DFT results

crystal	case	method	remark	result
NH2/NH-terminated amorphous Si3N4 (4.3 NH2/nm², 4.3 NH/nm²)	reaction [CHO2]* + Hf(NMe2)4 → NMe2* + [CHO2]Hf(NMe2)3 (Hf(NMe2)4 = tetrakis(dimethylamido)hafnium) at a full inhibitor layer of HCOOH (bound by HCOOH + NH2* → CHO2* + NH3; 4.3 per nm²), lateral cell area 1.16 nm², under 10 Pa of gas	transition-state theory on r2SCAN+rVV10	not checked against measurements; an unconfirmed saddle; its edge-sharing tetrahedra may be unusually reactive; one patch of a glass that a learned potential made; other bonds change too; the slab has a lower form; with estimated vibrations	log10 of the prefactor of the reaction from the adsorbed state in s⁻¹ (250 °C) 12.3; log10 of the rate constant of the reaction from the adsorbed state in s⁻¹ (250 °C) 4.2
bare W(110)	reaction Hf(NEtMe)4 → C12H31HfN4* + H* (by C-H scission; Hf(NEtMe)4 = tetrakis(ethylmethylamido)hafnium) at a full inhibitor layer of butylphosphonic acid (bound by BuPO3H2 → PC4H10O3* + ½ H2; 5.4 per nm²), less one molecule per cell,, 1.48 nm² cell, gas at 10 Pa	transition-state theory on r2SCAN+rVV10	not checked against measurements; a higher saddle may lie on the way; an unconfirmed saddle; the reference layer relaxed to a lower form; with estimated vibrations	log10 of the prefactor of the reaction from the adsorbed state in s⁻¹ (250 °C) 9.4; log10 of the rate constant of the reaction from the adsorbed state in s⁻¹ (250 °C) -12.6
Cu2O(100) with 5.6 bridging OH/nm² (model of native copper oxide)	reaction [C2H3O2]* + MoCl5 → Cl* + [C2H3O2]MoCl4* at a full inhibitor layer of acetic acid (bound by AcOH + OH* → C2H3O2* + H2O; 5.6 per nm²), less one molecule per cell,, lateral cell area 1.43 nm², under 10 Pa of gas	transition-state theory on r2SCAN+rVV10	not checked against measurements; from a constrained structure, not a true saddle; the constraint may raise the top; with estimated vibrations	log10 of the prefactor of the reaction from the adsorbed state in s⁻¹ (400 °C) 13.2; log10 of the rate constant of the reaction from the adsorbed state in s⁻¹ (400 °C) 7.7
bare Ru(0001)	reaction MoO2Cl2 → MoO2Cl2* (between the inhibitors) at a full inhibitor layer of ethanol (bound by EtOH → C2H5O* + ½ H2; 5.7 per nm²), less one molecule per cell,, 1.57 nm² cell, gas at 10 Pa	transition-state theory on r2SCAN+rVV10	not checked against measurements; from a constrained structure, not a true saddle; the adsorbed precursor is ionized, so this holds only at about one per cell; the inhibitors move aside, over an unknown barrier; the top may be a constrained point on the way into the layer; with estimated vibrations	log10 of the prefactor of the reaction from the adsorbed state in s⁻¹ (400 °C) 12.2; log10 of the rate constant of the reaction from the adsorbed state in s⁻¹ (400 °C) 11.7
a-HfO2 slab with 6.7 surface OH per nm²	reaction triazole → C2H2N3* + H* (by N-H scission; triazole = 1,2,4-triazole), lateral cell area 1.19 nm², under 10 Pa of gas	transition-state theory on r2SCAN+rVV10	this method missed its lab check on sticking probabilities; one patch of a glass that a learned potential made; with estimated vibrations	log10 of the prefactor of the reaction from the adsorbed state in s⁻¹ (250 °C) 12.8; log10 of the rate constant of the reaction from the adsorbed state in s⁻¹ (250 °C) 9.7
bare TiN(100) surface	reaction RuCp2 → C10H9Ru* + H* (by C-H scission, on the surface's metal atoms; RuCp2 = bis(cyclopentadienyl)ruthenium) at a full inhibitor layer of butanal (bound by butanal → C4H7O* + ½ H2; 5.6 per nm²), lateral cell area 1.78 nm², under 10 Pa of gas	transition-state theory on r2SCAN+rVV10	not checked against measurements; from a constrained structure, not a true saddle; with estimated vibrations	log10 of the prefactor of the reaction from the adsorbed state in s⁻¹ (250 °C) 12.8; log10 of the rate constant of the reaction from the adsorbed state in s⁻¹ (250 °C) -40.9
a-SiO2 surface terminated by 4.1 Si-CH3 nm⁻²	reaction MoOCl4 → MoOCl3* + Cl* (opening one of the surface's Si-O bonds), lateral cell area 1.45 nm², under 10 Pa of gas	transition-state theory on r2SCAN+rVV10	this method missed its lab check on sticking probabilities; a higher saddle may lie on the way; may include the release of crowding strain; one patch of a glass that a learned potential made; the slab may have a lower form; with estimated vibrations	log10 of the prefactor of the reaction from the adsorbed state in s⁻¹ (250 °C) 12.7; log10 of the rate constant of the reaction from the adsorbed state in s⁻¹ (250 °C) -0.6
a-Al2O3 slab with 7.2 surface OH per nm²	reaction O-H* + HfCpCl3 → O-HfCl3* + CpH (HfCpCl3 = trichloro(cyclopentadienyl)hafnium), lateral cell area 1.11 nm², under 10 Pa of gas	transition-state theory on r2SCAN+rVV10	this method missed its lab check on sticking probabilities; a higher saddle may lie on the way; includes a surface proton's move; one patch of a glass that a learned potential made; other bonds change too; the slab has a lower form; with estimated vibrations	log10 of the prefactor of the reaction from the adsorbed state in s⁻¹ (250 °C) 11.8; log10 of the rate constant of the reaction from the adsorbed state in s⁻¹ (250 °C) 2.1
bare Mo(110) slab	reaction Hf(NMe2)4 → Hf(NMe2)3* + NMe2* (Hf(NMe2)4 = tetrakis(dimethylamido)hafnium) at a full inhibitor layer of butanal (bound by butanal → C4H7O* + ½ H2; 5.9 per nm²), lateral cell area 1.54 nm², under 10 Pa of gas	transition-state theory on r2SCAN+rVV10	not checked against measurements; from a constrained structure, not a true saddle; with estimated vibrations	log10 of the prefactor of the reaction from the adsorbed state in s⁻¹ (250 °C) 9.0; log10 of the rate constant of the reaction from the adsorbed state in s⁻¹ (250 °C) -44.9
bare Cu(111) slab	reaction Hf(NMe2)4 → C8H23HfN4* + H* (by C-H scission; Hf(NMe2)4 = tetrakis(dimethylamido)hafnium) at a full inhibitor layer of butanethiol (bound by BuSH → C4H9S* + ½ H2; 6.1 per nm²), lateral cell area 1.48 nm², under 10 Pa of gas	transition-state theory on r2SCAN+rVV10	not checked against measurements; a surface atom is drawn up, over an unknown barrier; from a constrained structure, not a true saddle; with estimated vibrations	log10 of the prefactor of the reaction from the adsorbed state in s⁻¹ (250 °C) 9.9; log10 of the rate constant of the reaction from the adsorbed state in s⁻¹ (250 °C) -27.5
Si0.5Ge0.5(100)-(2×1) with the dangling bond of each dimer atom saturated by one H	reaction AsH3 → AsH2* + H* (opening one of the surface's Si-Ge bonds), lateral cell area 1.22 nm², under 10 Pa of gas	transition-state theory on r2SCAN+rVV10	this method missed its lab check on sticking probabilities; one random arrangement of the alloy	log10 of the prefactor of the reaction from the adsorbed state in s⁻¹ (250 °C) 11.4; log10 of the rate constant of the reaction from the adsorbed state in s⁻¹ (250 °C) -6.0
2×1-reconstructed Si(100) with both atoms of each dimer terminated by one H apiece	reaction Si-H* + SiMe3(NMe2) → Si-NMe2* + SiHMe3 (SiMe3(NMe2) = (dimethylamino)trimethylsilane), lateral cell area 1.18 nm², under 10 Pa of gas	transition-state theory on r2SCAN+rVV10	this method missed its lab check on sticking probabilities; with estimated vibrations	log10 of the prefactor of the reaction from the adsorbed state in s⁻¹ (250 °C) 9.9; log10 of the rate constant of the reaction from the adsorbed state in s⁻¹ (250 °C) -3.3
bare C54-TiSi2(001)	reaction Hf(NMe2)4 → C8H23HfN4* + H* (by C-H scission; Hf(NMe2)4 = tetrakis(dimethylamido)hafnium) at a full inhibitor layer of butanethiol (bound by BuSH → C4H9S* + H*; 5.1 per nm²), less one molecule per cell,, 1.57 nm² cell, gas at 10 Pa	transition-state theory on r2SCAN+rVV10	not checked against measurements; an unconfirmed saddle; the slab has a lower form; with estimated vibrations	log10 of the prefactor of the reaction from the adsorbed state in s⁻¹ (250 °C) 8.1; log10 of the rate constant of the reaction from the adsorbed state in s⁻¹ (250 °C) -13.4
native-oxide model for ruthenium consisting of a disordered RuO2 layer on Ru(0001) with 3.8 OH per square nanometre	reaction Hacac → C5H7O2* + H* (by C-H scission; Hacac = acetylacetone (enol)), lateral cell area 1.57 nm², under 10 Pa of gas	transition-state theory on r2SCAN+rVV10	this method missed its lab check on sticking probabilities; a structure isn't fully relaxed; its electronic state is in doubt; one patch of a glass that a learned potential made; the path was followed in a higher electronic state; with estimated vibrations	log10 of the prefactor of the reaction from the adsorbed state in s⁻¹ (250 °C) 13.0; log10 of the rate constant of the reaction from the adsorbed state in s⁻¹ (250 °C) 3.4